DFT results

a-HfO2 on a-InGa3Zn2O8, added N atom (bonded to 2 Ga at 1.87 to 1.88 Å, 1 Zn at 2.02 Å and 1 In at 2.17 Å; 6.3 Å into the amorphous InGa3Zn2O8 from the interface) at N on O's site with added H (charge 0; 4.9 Å into the amorphous InGa3Zn2O8 from the interface) in a stack | HSE06 hybrid DFT (remark: one small model of the interface; includes a wider rearrangement of the stack) | intrinsic-atomic-orbital (IAO) charge of N (ground state) -1.05 e
m-phase HfO2(001) on an amorphous SiO2 layer, added N atom (bonded to 1 O at 1.36 Å and 1 Si at 1.80 Å with an angle of 98°; 0.3 Å into the amorphous SiO2 from the interface) at an O vacancy with added N (charge +2; spin moment 1 μB; 0.3 Å into the amorphous SiO2 from the interface) in a stack | HSE06 hybrid DFT (remark: one small model of the interface; includes a wider rearrangement of the stack; atoms move off their sites) | intrinsic-atomic-orbital (IAO) charge of N (ground state) -0.34 e
Al2O3-on-GaN heterostructure with (0001) substrate orientation, N atom (bonded to 4 Ga at 1.94 to 2.06 Å; 2.3 Å from the defect's centre; 1.4 Å into the GaN from the interface at the Ga face (0001) of GaN) at interstitial H (charge -1; 2.7 Å into the GaN from the interface at the Ga face (0001) of GaN) in a stack | HSE06 hybrid DFT (remark: one small model of the interface; the glass has partly ordered) | intrinsic-atomic-orbital (IAO) charge of N (ground state) -0.84 e